DFT results

formula & system & theory & remark & result \\
\hline
free-standing (001) slab of polar orthorhombic (Pca21) Hf0.5Zr0.5O2 with 6 cation layers & polar axis c, Hf and Zr in alternate planes, 1×2 cell, with 2 × (OH⁻ added on the positive face and H⁺ added on the negative face), doped with 1 La for Hf and 1 F for O per 53 Å² cell, dopants in the outermost cation layer at the polarization's positive face & PBEsol on r²SCAN+rVV10 geometries & not checked against measurements; sensitive to the arrangement of H & change on doping in the vacuum-level step (polarization's positive face minus polarization's negative face) 0.11 eV \\
substrate-free ZrO2 film 6 cation layers thick, cut parallel to the (101) plane of the tetragonal P42/nmc crystal & indexed on a 3.6 × 3.6 × 5.2 Å cell, with 2 H2O taken up on each face, doped with 2 N for O and 1 O vacancy per 45 Å² cell, dopants in the outermost cation layer & r²SCAN on r²SCAN+rVV10 geometries & not checked against measurements; sensitive to the arrangement of H & change on doping in the vacuum-level step (face near the dopants minus far face) -0.29 eV \\
freestanding (001)-oriented monoclinic Hf0.5Zr0.5O2 (P21/c) thin film with a thickness of 6 cation layers & Hf and Zr in alternate planes, 2×1 cell, bare, doped with 1 Ba for Hf and 1 O vacancy per 53 Å² cell, dopants in the middle layers & r²SCAN+rVV10 & not checked against measurements; its sign can depend on which middle layer the dopants took & change on doping in the vacuum-level step (face with the higher vacuum level before doping minus face with the lower vacuum level before doping) -0.60 eV \\
free-standing (001) slab of polar orthorhombic (Pca21) ZrO2 with 6 cation layers & polar axis c, 1×2 cell, with 2 × (OH⁻ added on the positive face and H⁺ added on the negative face), doped with 2 Sm for Zr and 1 O vacancy per 53 Å² cell, dopants in the outermost cation layer at the polarization's positive face & r²SCAN+rVV10 & not checked against measurements; includes a lasting rearrangement of the host; sensitive to the arrangement of H & change on doping in the vacuum-level step (polarization's positive face minus polarization's negative face) -0.21 eV \\
substrate-free Hf0.5Zr0.5O2 film 6 cation layers thick, cut parallel to the (101) plane of the tetragonal P42/nmc crystal & indexed on a 3.6 × 3.6 × 5.2 Å cell, Hf and Zr in alternate planes, with 2 H2O taken up on each face, doped with 2 Y for Hf and 1 O vacancy per 45 Å² cell, dopants in the middle layers & PBEsol on r²SCAN+rVV10 geometries & not checked against measurements; sensitive to the arrangement of H; its sign can depend on which middle layer the dopants took & change on doping in the vacuum-level step (face with the higher vacuum level before doping minus face with the lower vacuum level before doping) 0.23 eV \\
free-standing (001) slab of polar orthorhombic (Pca21) Hf0.5Zr0.5O2 with 6 cation layers & polar axis c, Hf and Zr in alternate planes, 1×2 cell, with 2 × (OH⁻ added on the positive face and H⁺ added on the negative face), doped with 1 Mg for Hf and 1 O vacancy per 53 Å² cell, dopants in the middle layers & LDA on r²SCAN+rVV10 geometries & not checked against measurements; the doped film is only metastable; includes a rearrangement of a face; sensitive to the arrangement of H; its sign can depend on which middle layer the dopants took & change on doping in the vacuum-level step (polarization's positive face minus polarization's negative face) -0.40 eV \\
free-standing (111) slab of polar orthorhombic (Pca21) ZrO2 with 6 cation layers & polar axis c, with 1 × (OH⁻ added on the positive face and H⁺ added on the negative face), doped with 1 Si for Zr per 46 Å² cell, dopants in the outermost cation layer at the polarization's positive face & PBEsol on r²SCAN+rVV10 geometries & not checked against measurements; sensitive to the arrangement of H & change on doping in the vacuum-level step (polarization's positive face minus polarization's negative face) 0.30 eV \\
free-standing (001) slab of polar orthorhombic (Pca21) ZrO2 with 6 cation layers & polar axis c, 1×2 cell, with 2 × (OH⁻ added on the positive face and H⁺ added on the negative face), doped with 1 Ce for Zr per 53 Å² cell, dopants in the outermost cation layer at the polarization's positive face & LDA on r²SCAN+rVV10 geometries & not checked against measurements; sensitive to the arrangement of H & change on doping in the vacuum-level step (polarization's positive face minus polarization's negative face) 0.01 eV \\